Computed values

With SCAN0, we obtain for orthorhombic ordered GaP$_{0.875}$As$_{0.125}$ in Fmm2 a calculated lowest direct band-gap energy E$_{dir}$ of 3.023 eV.
With rVV10, we obtain for AsOF in Cc (at 2 GPa) a calculated lowest direct band-gap energy E$_{dir}$ of 3.804 eV.
With HSE06 hybrid DFT, we obtain for tetragonal CaB$_{2}$Te$_{4}$ in I4/m a calculated lowest direct band-gap energy E$_{dir}$ of 1.693 eV and a harmonic mean of the directional hole effective masses of 0.527 m₀.
With MS2, we obtain for tetragonal Hg$_{2}$SnSiP$_{4}$ in I-4 (in the unit cell of Hg$_{2}$GeSiP$_{4}$) a calculated lowest direct band-gap energy E$_{dir}$ of 1.212 eV.
With DFT (PBEsol), we obtain for CdPb4Se5 in I4/mmm (+1% biaxial strain in the (110) plane) a calculated lowest direct band-gap energy E$_{dir}$ of 0.480 eV.
Calculations on trigonal Zr$_{2}$HfS$_{2}$Se$_{4}$ in P3m1 (in the unit cell of Zr$_{2}$TiS$_{2}$Se$_{4}$) with r²SCAN+rVV10 yield a calculated lowest direct band-gap energy E$_{dir}$ of 1.178 eV.
With HSE06 hybrid DFT, we obtain for K4NiPdSe4 in C2/m a calculated lowest direct band-gap energy E$_{dir}$ of 2.357 eV.
Calculations on monoclinic LiH$_{3}$O$_{2}$ in C2/m ((001) biaxial strain, ε = -1.5%) with r²SCANh yield a calculated lowest direct band-gap energy E$_{dir}$ of 6.753 eV.
With PBE0, we obtain for hexagonal ordered Hg$_{0.5}$Cd$_{0.5}$Te in P6$_{3}$mc a calculated lowest direct band-gap energy E$_{dir}$ of 1.243 eV.
Calculations on β-Si3N4 in P63/m (-2.4% uniaxial strain along [0001]) with HSE06@PBE yield a calculated lowest direct band-gap energy E$_{dir}$ of 6.382 eV. In experiments on unstrained Si3N4 (γ, spinel, Fd-3m), the band gap is 5.05 eV.
Calculations on cubic Li$_{3}$GaN$_{2}$ in Ia-3 with HSE06 hybrid DFT yield a calculated lowest direct band-gap energy E$_{dir}$ of 3.762 eV and a harmonic mean of the directional hole effective masses of 0.684 m₀. Experiment gives Li3GaN2 (Ia-3) a band gap of 4.15 eV (cubic).
With HSE06 hybrid DFT, we obtain for rhombohedral GeSb$_{6}$S$_{10}$ in R-3m ((0001) biaxial strain, ε = -3%) a calculated lowest direct band-gap energy E$_{dir}$ of 0.813 eV.